Simulation summary

| crystal | system | method | remark | result |
|---|---|---|---|---|
| tantalum at the coincidence-lattice interface of iridium (111) with the nitrogen-terminated (111) face of TiN | Γ = 1/1.02 atoms/nm², 16:13 interface supercell, twisted by 13.9°, TiN lattice strained 0.8% and 0.8% | r2SCAN meta-GGA | this method missed its lab check; an idealized interface, with no sites tried inside the TiN | Rice-Wang change in the work of separation per solute atom (negative if embrittling) (solute on the Ir fracture surface) 0.33 eV; change in the work of separation per area (solute on the Ir fracture surface) 0.05 J/m² |
| Ge at a Σ = 13 (320)[001] symmetric tilt GB in face-centred cubic Cu | one solute per 0.69 nm² of boundary area | DFT (PBEsol) | only its sign in r2SCAN was checked against measurements | Rice-Wang change in the work of separation per solute atom (negative if embrittling) (solute at its most stable site on either fracture surface) -0.66 eV |
| interstitial O at the coincidence interface of IrAl(110) with Ta-terminated WC-type TaN(0001) | Γ = 1/1.14 atoms/nm², 9:16 interface supercell, twisted by 5.9°, TaN lattice strained -0.4% and -4.2% | r2SCAN meta-GGA | this method missed its lab check; an idealized interface, with no sites tried inside the TaN; the host has moments that may be an artifact; the conductor would break within itself first | Rice-Wang change in the work of separation per solute atom (negative if embrittling) (solute on the IrAl fracture surface) -0.06 eV; change in the work of separation per area (solute on the IrAl fracture surface) -0.01 J/m² |
| Cl replacing Ti at the N-terminated wurtzite AlN(0001̄)/C54 TiSi₂(001) coincidence interface | a single solute atom per 0.79 nm², 4:9 in-plane cell ratio, misoriented by 0.1°, AlN strained 2.5%/1.9%, shortest axis taken as a and longest as c | RPBE | the same calculation in r2SCAN missed its lab check; an idealized interface, with no sites tried inside the AlN; may depend strongly on the coverage; the conductor would break within itself first; the fracture surfaces are metastable | Rice-Wang change in the work of separation per solute atom (negative if embrittling) (solute on the TiSi2 fracture surface) -4.43 eV |
| Mn at the Rh(111)/TaN(0001) coincidence interface with N-terminated WC-type TaN | Γ = 1/1.00 atoms/nm², 16:13 interface supercell, twisted by 13.9°, TaN lattice strained 1.5% and 1.5% | r2SCAN meta-GGA | this method missed its lab check; an idealized interface, with no sites tried inside the TaN; the host has moments that may be an artifact; the fracture surfaces are metastable | Rice-Wang change in the work of separation per solute atom (negative if embrittling) (solute on the TaN fracture surface) 0.04 eV; change in the work of separation per area (solute on the TaN fracture surface) 0.01 J/m² |
| interstitial B at the Σ9 (221)[1-10] symmetric tilt grain boundary in CsCl-type RuAl | one solute atom per 0.80 nm² | RPBE | not checked against measurements; the fracture surfaces are metastable | Rice-Wang change in the work of separation per solute atom (negative if embrittling) (solute at its most stable site on either fracture surface) -0.29 eV |
| tetragonal MoSi₂(110) ∥ wurtzite AlN(0001̄) (N-terminated) coincidence interface with B on an Si site | Γ = 1/0.71 atoms/nm², 4:9 interface supercell, twisted by 0.1°, AlN lattice strained -2.8% and -3.1% | RPBE | the same calculation in r2SCAN missed its lab check; an idealized interface, with no sites tried inside the AlN; the fracture surfaces are metastable; the conductor would break within itself first; includes a transfer of charge that parted faces wouldn't have | Rice-Wang change in the work of separation per solute atom (negative if embrittling) (solute on the AlN fracture surface) -4.61 eV |
| B on an interstitial site at the (211) twin boundary in C11b-structured MoSi₂ | one solute per 0.85 nm² of boundary area | r2SCAN meta-GGA | not checked against measurements | Rice-Wang change in the work of separation per solute atom (negative if embrittling) (solute at its most stable site on either fracture surface) -0.79 eV; change in the work of separation per area (solute at its most stable site on either fracture surface) -0.15 J/m²; free-surface segregation energy from an interstitial site in bulk MoSi2 (negative if bound) (solute at its most stable site on either fracture surface) -2.00 eV |
| Ag at the Rh/α-Al₂O₃ coincidence phase boundary, (111) plane of Rh against the Al-terminated (0001) plane of α-Al₂O₃ | Γ = 1/0.75 atoms/nm², 3:1 interface supercell, twisted by 30°, Al₂O₃ lattice strained -2.2% and -2.2% | DFT (PBEsol) | the same calculation in r2SCAN missed its lab check; an idealized interface, with no sites tried inside the Al2O3; the cell's two interfaces act on each other across the thin layer | Rice-Wang change in the work of separation per solute atom (negative if embrittling) (solute on the Rh fracture surface) -0.67 eV |
| W atom at the Cu/Ta₂N coincidence interface with Cu(111) parallel to Ta-terminated trigonal Ta₂N(0001) | Γ = 1/0.72 atoms/nm², 13:9 interface supercell, twisted by 13.9°, Ta₂N lattice strained -1.2% and -1.2% | RPBE | the same calculation in r2SCAN missed its lab check; an idealized interface, with no sites tried inside the Ta2N; the conductor would break within itself first | Rice-Wang change in the work of separation per solute atom (negative if embrittling) (solute on the Cu fracture surface) 0.97 eV |
| interfacial Co in the Mo(110)/Si₃N₄(0001) coincidence interface (beta polymorph of Si₃N₄) | Γ = 1/1.05 atoms/nm², 15:2 interface supercell, twisted by 19.5°, Si₃N₄ lattice strained 3.6% and 1.5% | r2SCAN meta-GGA | this method missed its lab check; an idealized interface, with no sites tried inside the Si3N4; the fracture surfaces are metastable; the parted face has a broken bond, near which the guest sits; includes a transfer of charge that parted faces wouldn't have | Rice-Wang change in the work of separation per solute atom (negative if embrittling) (solute on the Si3N4 fracture surface) -0.55 eV; change in the work of separation per area (solute on the Si3N4 fracture surface) -0.08 J/m² |
| C interstitial at the coincidence-lattice interface between NiAl(110) and N-terminated wurtzite AlN(0001̄) | Γ = 1/0.93 atoms/nm², 8:11 interface supercell, twisted by 12.4°, AlN lattice strained 3.7% and -2.7% | RPBE | the same calculation in r2SCAN missed its lab check; an idealized interface, with no sites tried inside the AlN; the conductor would break within itself first; includes a transfer of charge that parted faces wouldn't have | Rice-Wang change in the work of separation per solute atom (negative if embrittling) (solute on the AlN fracture surface) -3.08 eV |
| Co substituting for Si at the Σ5 (310)[001] symmetric tilt grain boundary in fluorite NiSi2 | one solute atom per 0.92 nm² | r2SCAN meta-GGA | not checked against measurements; a lower, rearranged form isn't counted; the fracture surfaces are metastable; the cut leaves faces that lie above the crystal's plain ones | Rice-Wang change in the work of separation per solute atom (negative if embrittling) (solute left where the cleavage finds it) 0.67 eV; change in the work of separation per area (solute left where the cleavage finds it) 0.12 J/m²; free-surface segregation energy from a substitutional site in bulk NiSi2 (negative if bound) (solute left where the cleavage finds it) 0.65 eV |
| Ta-for-Si substitution at the Si-terminated CoSi₂(111)/N-terminated TaN(0001) (WC-type) CSL interface | Γ = 1/0.86 atoms/nm², 7:12 interface supercell, twisted by 10.9°, TaN lattice strained -2.2% and -2.2% | r2SCAN meta-GGA | this method missed its lab check; an idealized interface, with no sites tried inside the TaN; a lower structure may exist; the clean interface may be only metastable; the conductor would break within itself first; the fracture surfaces are metastable | Rice-Wang change in the work of separation per solute atom (negative if embrittling) (solute on the CoSi2 fracture surface) 1.32 eV; change in the work of separation per area (solute on the CoSi2 fracture surface) 0.25 J/m² |
| Mo at the Cu(111)/TaN(0001) coincidence interface with Ta-terminated WC-type TaN | Γ = 1/0.66 atoms/nm², 4:3 interface supercell, twisted by 30°, TaN lattice strained -0.6% and -0.6% | RPBE | the same calculation in r2SCAN missed its lab check; an idealized interface, with no sites tried inside the TaN; the conductor would break within itself first | Rice-Wang change in the work of separation per solute atom (negative if embrittling) (solute on the Cu fracture surface) 1.10 eV |
| Zr substituting for Hf at the (1̄11) twin boundary in monoclinic HfO₂ | q = 0, areal solute density of 1 per 1.32 nm² | r2SCAN meta-GGA | not checked against measurements | Rice-Wang change in the work of separation per solute atom (negative if embrittling) (solute at its most stable site on either fracture surface) -0.01 eV; change in the work of separation per area (solute at its most stable site on either fracture surface) 0.00 J/m²; free-surface segregation energy from a substitutional site in bulk HfO2 (negative if bound) (solute at its most stable site on either fracture surface) -0.12 eV |
| substitutional Co on the Al sublattice at the Σ9 (221)/[11̄0] STGB in CsCl-type NiAl | one solute per 0.74 nm² of boundary area | RPBE | not checked against measurements; the cut leaves faces that lie above the crystal's plain ones | Rice-Wang change in the work of separation per solute atom (negative if embrittling) (solute at its most stable site on either fracture surface) -0.02 eV |